Simulation summary

formula	case	functional	Zn partial atomic charge (Hirshfeld) [e]	Hirshfeld charge on each 3-dimethylaminopropyl ligand [e]
gaseous Zn(dmp)2	name: bis(3-dimethylaminopropyl)zinc	ωB97X-D3(BJ)	0.35	-0.18